Computed values

With r2SCAN meta-GGA, we obtain for the N–Ta complex (NS–TaMo) in 2H-molybdenum disulfide (P6₃/mmc) (2H polytype, at the measured lattice, charge -1, Cs symmetry, local vibrational mode: the 3rd highest of 3) a harmonic ¹⁴N → ¹⁵N isotope shift for the defect N atom of -16.6 cm^-1.